a-Ta3N5, reaction Ta-N + HCl → Ta-Cl + H-N of one molecule with one Ta-N bond, at one 1.94 Å bond picked for a low product, with the attacked Ta bonded to 5 N, and the leaving N to 3 Ta at angles of 100° and 102° to the bond, before the molecule comes / r2SCAN+rVV10 (remark: a learned potential made the glass) / partial charge of the attacked tantalum from Bader analysis 2.56 e / net atomic charge of the leaving N from Bader analysis -1.41 e